First-principles data

DFT-r2SCAN gives Ca2Ni3RhAs4 (P-4m2) an electron occupation of the 3d subshell per nickel atom of 8.9, an occupied Ni 3d band center relative to the Fermi level of -2.23 eV, an electron occupation of the 4d subshell per rhodium atom of 8.4, an occupied Rh 4d band center relative to the Fermi level of -2.88 eV, an electron occupation of the 4s subshell per arsenic atom of 1.7 and an occupied As 4s band center relative to the Fermi level of -11.75 eV.
r2SCAN+U gives Tl2PbNiO6 (C2) an electron occupation of the 6s subshell per thallium atom of 0.9, an occupied Tl 6s band center relative to the Fermi level of -5.53 eV, an electron occupation of the 6p subshell per thallium atom of 0.7, an occupied Tl 6p band center relative to the Fermi level of -3.18 eV, an electron occupation of the 6s subshell per lead atom of 0.9 and an occupied Pb 6s band center relative to the Fermi level of -7.35 eV.
DFT-r2SCAN gives USbAs (P4/nmm) an electron occupation of the 4s subshell per arsenic atom of 1.5, an occupied As 4s band center relative to the Fermi level of -10.32 eV, an electron occupation of the 4p subshell per arsenic atom of 3.5 and an occupied As 4p band center relative to the Fermi level of -2.35 eV.
r2SCAN+rVV10 gives C7H13EuN2O12 (P-1) an electron occupation of the 2p subshell per nitrogen atom of 3.3, an occupied N 2p band centre relative to the VBM of -3.94 eV, an electron occupation of the 1s subshell per hydrogen atom of 0.4, an occupied H 1s band centre relative to the VBM of -6.75 eV, an electron occupation of the 5d subshell per europium atom of 1.2 and an occupied Eu 5d band centre relative to the VBM of -3.90 eV.
r2SCAN+U predicts that Ba(VO)2(PO4)2 (P2_1/c) has an electron occupation of the 2p subshell per oxygen atom of 5.0 and an occupied O 2p band centre relative to the VBM of -4.03 eV.
DFT-r2SCAN predicts that ErWB4 (Pbam) has an electron occupation of the 5d subshell per erbium atom of 2.1, an occupied Er 5d band centre relative to the VBM of -3.89 eV, an electron occupation of the 5d subshell per tungsten atom of 4.8, an occupied W 5d band centre relative to the VBM of -3.37 eV, an electron occupation of the 2p subshell per boron atom of 2.5 and an occupied B 2p band centre relative to the VBM of -4.56 eV.
DFT-r2SCAN predicts that La2MgPt6B (R-3m) has an electron occupation of the 5d subshell per lanthanum atom of 2.1, an occupied La 5d band center relative to the Fermi level of -3.14 eV, an electron occupation of the 4f subshell per lanthanum atom of 0.2, an occupied La 4f band center relative to the Fermi level of -2.54 eV, an electron occupation of the 5d subshell per platinum atom of 9.0 and an occupied Pt 5d band center relative to the Fermi level of -3.41 eV.
DFT-r2SCAN predicts that BaSrAgIn (Amm2) has an electron occupation of the 5p subshell per indium atom of 3.1 and an occupied In 5p band center relative to the Fermi level of -1.23 eV.
DFT-r2SCAN gives Sc2InSe (R3m) an electron occupation of the 4p subshell per selenium atom of 4.7 and an occupied Se 4p band center relative to the Fermi level of -4.99 eV.
DFT-r2SCAN predicts that V4InSnC2 (P-6m2) has an electron occupation of the 5s subshell per tin atom of 1.4, an occupied Sn 5s band center relative to the Fermi level of -8.13 eV, an electron occupation of the 5p subshell per tin atom of 2.8, an electron occupation of the 2p subshell per carbon atom of 3.3 and an occupied C 2p band center relative to the Fermi level of -4.56 eV.
DFT-r2SCAN predicts that ScZr3 (Pmm2) has an electron occupation of the 3d subshell per scandium atom of 1.8, an occupied Sc 3d band center relative to the Fermi level of -1.06 eV, an electron occupation of the 4d subshell per zirconium atom of 3.1 and an occupied Zr 4d band center relative to the Fermi level of -1.26 eV.
DFT-r2SCAN predicts that YRu2RhB2 (Cmmm) has an electron occupation of the 2p subshell per boron atom of 2.4 and an occupied B 2p band center relative to the Fermi level of -3.98 eV.
DFT-r2SCAN gives Ti6CuBi2 (P-62m) an electron occupation of the 3d subshell per titanium atom of 3.0, an occupied Ti 3d band center relative to the Fermi level of -1.37 eV, an electron occupation of the 3d subshell per copper atom of 9.5, an occupied Cu 3d band center relative to the Fermi level of -3.99 eV, an electron occupation of the 6s subshell per bismuth atom of 1.6 and an occupied Bi 6s band center relative to the Fermi level of -11.96 eV.
DFT-r2SCAN predicts that RbTl3(SeO4)2 (P-3m1) has an electron occupation of the 4p subshell per rubidium atom of 5.9, an occupied Rb 4p band centre relative to the VBM of -8.73 eV, an electron occupation of the 6s subshell per thallium atom of 1.9, an occupied Tl 6s band centre relative to the VBM of -2.46 eV, an electron occupation of the 6p subshell per thallium atom of 0.5 and an occupied Tl 6p band centre relative to the VBM of -2.73 eV.
r2SCAN+rVV10 predicts that Bi3P (R3m) has an electron occupation of the 6s subshell per bismuth atom of 1.9, an occupied Bi 6s band center relative to the Fermi level of -10.92 eV, an electron occupation of the 6p subshell per bismuth atom of 3.0, an occupied Bi 6p band center relative to the Fermi level of -2.95 eV, an electron occupation of the 3p subshell per phosphorus atom of 3.6 and an occupied P 3p band center relative to the Fermi level of -3.05 eV.
DFT-r2SCAN gives Yb2CdGe2 (P4/mbm) an electron occupation of the 5d subshell per ytterbium atom of 2.0, an occupied Yb 5d band center relative to the Fermi level of -3.13 eV, an electron occupation of the 4f subshell per ytterbium atom of 13.7, an occupied Yb 4f band center relative to the Fermi level of -0.33 eV, an electron occupation of the 4d subshell per cadmium atom of 9.9 and an occupied Cd 4d band center relative to the Fermi level of -9.05 eV.
r2SCAN+rVV10 gives K6I5Br (C2/m) an electron occupation of the 3p subshell per potassium atom of 6.0, an occupied K 3p band centre relative to the VBM of -12.22 eV, an electron occupation of the 5p subshell per iodine atom of 5.7, an occupied I 5p band centre relative to the VBM of -0.56 eV, an electron occupation of the 4p subshell per bromine atom of 5.8 and an occupied Br 4p band centre relative to the VBM of -1.10 eV.
r2SCAN+rVV10 gives AgBiMgTe3 (P2_1/m) an electron occupation of the 4d subshell per silver atom of 9.9, an occupied Ag 4d band center relative to the Fermi level of -4.60 eV, an electron occupation of the 6s subshell per bismuth atom of 2.0, an occupied Bi 6s band center relative to the Fermi level of -11.67 eV, an electron occupation of the 6p subshell per bismuth atom of 2.6 and an electron occupation of the 5s subshell per tellurium atom of 1.9.
r2SCAN+rVV10 gives Cs3NaAu2As2 (Pm) an electron occupation of the 5p subshell per cesium atom of 6.0, an occupied Cs 5p band centre relative to the VBM of -9.58 eV, an electron occupation of the 5d subshell per gold atom of 9.7, an occupied Au 5d band centre relative to the VBM of -3.81 eV, an electron occupation of the 4s subshell per arsenic atom of 1.8 and an occupied As 4s band centre relative to the VBM of -9.97 eV.
DFT-r2SCAN gives RhGa2Al (Cmcm) an electron occupation of the 3p subshell per aluminum atom of 1.8 and an occupied Al 3p band center relative to the Fermi level of -4.64 eV.
DFT-r2SCAN predicts that CuMo2SbO8 (C2/c) has an electron occupation of the 3d subshell per copper atom of 9.5, an occupied Cu 3d band centre relative to the VBM of -1.02 eV, an electron occupation of the 4d subshell per molybdenum atom of 3.4, an occupied Mo 4d band centre relative to the VBM of -6.02 eV, an electron occupation of the 5s subshell per antimony atom of 1.6 and an occupied Sb 5s band centre relative to the VBM of -7.14 eV.
DFT-r2SCAN gives BaNi2In9 (P6/mmm) an electron occupation of the 5p subshell per barium atom of 6.0, an occupied Ba 5p band center relative to the Fermi level of -14.84 eV, an electron occupation of the 3d subshell per nickel atom of 8.9, an occupied Ni 3d band center relative to the Fermi level of -2.24 eV, an electron occupation of the 5s subshell per indium atom of 1.2 and an occupied In 5s band center relative to the Fermi level of -5.66 eV.
r2SCAN+rVV10 gives C30H24Mo4N6Ni2O14 (P-1) an electron occupation of the 4d subshell per molybdenum atom of 3.5, an occupied Mo 4d band centre relative to the VBM of -4.88 eV, an electron occupation of the 2p subshell per carbon atom of 2.7, an occupied C 2p band centre relative to the VBM of -5.38 eV, an electron occupation of the 2p subshell per oxygen atom of 4.8 and an occupied O 2p band centre relative to the VBM of -3.32 eV.
DFT-r2SCAN predicts that WTeS (F-43m) has an electron occupation of the 3p subshell per sulfur atom of 4.3 and an occupied S 3p band center relative to the Fermi level of -4.41 eV.